First-principles data

DFT-HSE06 predicts that NiFe2SiO6 (C2/m) has a ΔE$_{f}$ of -2.04 eV atom⁻¹.
DFT-r2SCAN gives Y$_{2}$TiN$_{2}$ (P2$_{1}$/m) a ΔE$_{f}$ of -1.52 eV atom⁻¹.
DFT-HSE06 predicts that Bi12NiO20 (I23) has a ΔE$_{f}$ of -1.05 eV atom⁻¹.
r2SCAN+rVV10 predicts that Mg2Fe2Se5 (P21/m) has a ΔE$_{f}$ of -0.79 eV atom⁻¹.